gaseous Pt(NH2)2F4 by ωB97M-V//ωB97X-D3(BJ) (remark: spin-contaminated; a species has a lower, rearranged form) → ground-state spin multiplicity 1
gaseous RuCl3F by ωB97M-V//ωB97X-D3(BJ) (remark: a ground state's spin is unsure) → ground-state spin multiplicity 1